r²SCAN+rVV10 run on Si(110) slab with H atoms on the remaining surface sites, band of the symmetric Si-Cl stretch of Cl bonded to Si (one mode per cell) at the reacting site after the step SiH2Cl2(g) → SiHCl2* + H* (at two bonded surface atoms (bare Ge and bare Ge)), 1.3 nm² cell (remark: the product may have lower forms) finished: vibrational frequency in the harmonic approximation = 517 cm-1, harmonic vibrational frequency upon H-to-D isotopic substitution = 508 cm-1
rev-vdW-DF2 run on amorphous SiO2 with 4.1 OH/nm², band of the wag of CH2 bonded to C and N (mixed with the umbrella of CH3 bonded to C; 2 modes per cell) at the reacting site before the step O-H* + O-Hf(NEtMe)3* → (O)2Hf(NEtMe)2* + HNEtMe (earlier: Hf(NEtMe)4 binds at O-H and loses NEtMe as HNEtMe), 1.5 nm² cell (remark: such values missed their lab check in r2SCAN+rVV10; one small patch, and a learned potential made the glass) finished: intensity-weighted mean harmonic frequency = 1335 cm-1
DFT-PBEsol run on β-Si3N4(0001) with NH2 and NH coverages of 6.0 and 6.0 nm⁻², band of the rock of NH2 bonded to N (mixed with the bend of NH bonded to Mo and N; one mode per cell) at the reacting site after the step N-MoF5* + N2H4 → N-MoF4(NHNH2)* + HF (earlier: MoF6 binds at N-H and loses F as HF; one surface proton had also moved), 1.5 nm² cell (remark: such values missed their lab check in r2SCAN+rVV10; the product may have lower forms) finished: vibrational frequency in the harmonic approximation = 1165 cm-1
rev-vdW-DF2 run on bare α-Al2O3(0001) slab, band of the antisymmetric deformation of CH3 bonded to Si (mixed with the antisymmetric deformation of CH3 bonded to N; 6 modes per cell) at the reacting site after the step SiMe3(NMe2) → SiMe3* + NMe2*, 1.4 nm² cell (remark: such values missed their lab check in r2SCAN+rVV10; the product may have lower forms) finished: intensity-weighted mean harmonic frequency = 1407 cm-1
r²SCAN+rVV10 run on hydroxylated (-111)-oriented monoclinic HfO2 surface with 2.3 × 10¹⁴ terminal and 2.3 × 10¹⁴ bridging OH per cm², band of the bend of OH bonded to two Hf (the 2nd highest in wavenumber of 4 such; one mode per cell) at the reacting site after the step O-H* + Hf(OMe)4 → O-Hf(OMe)3* + MeOH, 1.3 nm² cell (remark: such values missed their lab check in r2SCAN+rVV10; the product may have lower forms) finished: vibrational frequency in the harmonic approximation = 960 cm-1, harmonic vibrational frequency upon H-to-D isotopic substitution = 695 cm-1
DFT-r2SCAN run on 4H-SiC (P63mc), Si on C's site next to interstitial O, 4H polytype, charge 0, C1 symmetry, further mode above the host's phonon bands: the only one, largest on a C with 4 Si and 1 O as neighbours (remark: the structure changed as it relaxed) finished: vibrational frequency in the harmonic approximation = 1009 cm-1